Fe substituting for Al (site 2 of 2) in In3AlAs4 in Cm (1 in 6) was studied in PBEsol, where its substitution energy equals 2.2 eV.
Within PBEsol, SrTeH2F4 in P-1 is found to have a highest zone-centre vibration of the computed cell of 1481 cm⁻¹.
The (001) facet of BaCuBSe3 in C2/m (14.1 Å thick) was studied in HSE06, where its mean distance to the nearest neighbour equals 2.229 Å, its distance between the film's outermost nuclei equals 11.95 Å and its shortest distance between two atoms equals 1.925 Å.
Within r2SCAN, Lu3NiAl3Ge2 in P-62m is found to have a formation energy of -0.8 eV per atom.
Within rVV10, a sheet of MnAsSe4 in C2/m (1-layer) is found to have a mean distance to the nearest neighbour of 2.509 Å, a height between the outermost atoms of 3.006 Å, a lattice constant a of 3.592 Å and a lattice constant b of 6.401 Å.
Within PBEsol, the (010) surface of NbCrTe5 in P21/m (7.6 Å film) is found to have a density of states within about 0.2 eV of the Fermi level of 0.332 states/eV per atom, a spin polarisation near the Fermi level of 16.80 % and a largest spin moment on one atom of 2.904 μB.
Within rVV10, a Cl dopant on a S site (Cl_S) (site 8 of 10) in ordered Hf0.4Zr0.2Ti0.4S2 in P3m1 (substituted fraction x = 1/30) (remark: doubtful) is found to have a net spin moment of the cell of 0.428 μB and a largest spin moment on one atom of 0.061 μB.
HfV2WN2 in P4mm was studied in MACE-MPA-0 (machine-learned potential), where its lowest optical phonon at the zone centre (negative if imaginary) equals 74.25 cm⁻¹.
Within HSE06, CeSnBi2 in C2/m is found to have a calculated band gap of 0.0 eV.
Sc2Zr2BiAs in I4mm was studied in r2SCAN, where its lattice constant a equals 4.094 Å and its lattice constant c equals 15.80 Å.
Within PBEsol, InAl5As6 in C2 (remark: without LO-TO splitting) is found to have a highest zone-center phonon frequency of 369 cm⁻¹.
Within HSE06, a Zr dopant on a Ca site (Zr_Ca) in CaAu2Al in R-3m (substituted fraction x = 1/8) is found to have a substitution energy of 1.0 eV.
Within LDA, SrCaAuAl in Amm2 is found to have a density of states within about 0.4 eV of the Fermi level of 0.770 states/eV per atom.
Within PBEsol, a (100) film of SrRhZn (film thickness ~9 Å, plane indexed on the ordered lattice, Ru replacing the outermost Rh atoms) is found to have a density of states within about 0.2 eV of the Fermi level of 0.740 states/eV per atom, a spin polarisation near the Fermi level of -5.31 % and a largest spin moment on one atom of 0.437 μB.
The (100) facet of ordered HgS0.6Se0.4 in C2 (14.2 Å thick) was studied in WC (remark: doubtful: it includes the strain energy of another functional's geometry), where its surface energy equals 0.4 J/m².
The neutral Ge vacancy (V_Ge) (site 3 of 3) in SrNiGe2 in P2/m (pure-element reservoirs, 32-atom supercell) was studied in PET-OMat-S (machine-learned potential), where its formation energy equals 1.6 eV.
Within HISS, the (11-20) facet of YSeF in P63/mmc (5.9 Å thick) is found to have a calculated smallest direct gap of 3.546 eV.
The (010) facet of ordered Ga0.2Al0.8P0.2As0.8 in Cm (4.0 Å thick) was studied in LDA, where its calculated smallest direct gap equals 1.929 eV.
Ag2SO3 in P21/c was studied in r2SCAN+D4, where its calculated band gap equals 2.5 eV. In the lab, Ag2SO3 (P21/c) shows an optical gap of 3.31 eV (powder, UV-vis diffuse reflectance).
Ag2AuVS4 in I-42m was studied in OFR2 (remark: doubtful: it includes the strain energy of another functional's geometry), where its formation energy equals -0.4 eV per atom.
A Na dopant on a Ca site (Na_Ca) in CaAgRhH6 in F-43m (substituted fraction x = 1/8) was studied in AM05 (remark: doubtful: the moment doesn't fit the electron count, so bands are partly filled on this k-mesh), where its net spin moment of the cell equals 0.776 μB and its largest spin moment on one atom equals 0.037 μB.
Within PET-MAD-S 1.6 (machine-learned potential), the neutral Pt vacancy (V_Pt) (site 3 of 4) in Ta2Pt9Ag in P4/mmm (pure-element reservoirs, 24-atom supercell) is found to have a formation energy of 2.1 eV.
NbRuCoAg in Pmmm was studied in PET-OMat-S (machine-learned potential), where its shear modulus (Hill average) equals 90.42 GPa, its Young's modulus (Hill average) equals 233.6 GPa and its Poisson's ratio (Hill average) equals 0.291.
The (010) surface of ScRhGe in Pnma (4.1 Å film) was studied in r2SCAN, where its mean distance to the nearest neighbour equals 2.489 Å, its distance between the film's outermost nuclei equals 2.822 Å and its shortest distance between two atoms equals 2.479 Å.
Within SOGGA11, a neutral Ti-on-Au antisite (Ti_Au) in Ti3AuC in Cmcm (simulation box of 30 atoms) is found to have a density of states within about 0.4 eV of the Fermi level of 0.839 states/eV per atom.
The (100) facet of SrRuRhSi2 in I-4m2 (6.2 Å thick) was studied in MGGAC, where its work function equals 3.9 eV.
CsKPtTe2 in Imm2 was studied in PBEsol (remark: doubtful), where its mean electron effective mass equals 0.47 electron masses.
Within r2SCAN, the neutral Ga vacancy (V_Ga) (site 2 of 2) in Ga2AlSb3 in P63mc (pure-element reservoirs, 36-atom supercell) (remark: doubtful) is found to have a formation energy of 2.5 eV.
Within r2SCAN+SOC, the (110) surface of Ti3W2Zn in P4/mmm (4.5 Å film) (remark: doubtful: it includes the strain energy of another functional's geometry) is found to have a surface energy of 2.4 J/m².
The neutral S vacancy (V_S) (site 3 of 3) in ordered GeS0.375Se0.5Te0.125 in Pm (simulation box of 32 atoms) was studied in r2SCAN+rVV10, where its calculated widest gap near the Fermi level equals 0.818 eV and its calculated gap between filled and empty levels equals 0.818 eV.
Within HSE06, ordered In0.5Al0.5As in Amm2 is found to have a density of states within about 0.4 eV of the Fermi level of 0.285 states/eV per atom.
Within mBEEF, a Se dopant on an O site (Se_O) (site 3 of 3) in CaNb3O6 in Immm (substituted fraction x = 1/24) (remark: doubtful: it includes the strain energy of another functional's geometry) is found to have a substitution energy of 5.2 eV.